{"compound": "CaLa2SbN", "space_group": "P4/mmm", "system": "neutral La vacancy, 30-atom cell, from the pure elements", "method": "DFT-LDA", "remark": "doubtful: it includes the strain energy of another functional's geometry", "formation energy [eV]": 1.0}